{"formula": "ordered Mg0.2Hg0.8S0.2Te0.2Se0.6", "sg": "Pm, #6", "xc": "HSE06", "remark": "doubtful: it includes the strain energy of another functional's geometry", "formation energy referenced to the R3m phases of MgHg4SSe4 and MgHg4STe4 [meV/atom]": 10.79}
{"formula": "MgHg4STe2Se2", "sg": "Pm", "xc": "r2SCAN", "formation energy referenced to the R3m phases of MgHg4SSe4 and MgHg4STe4 [meV/atom]": 6.819}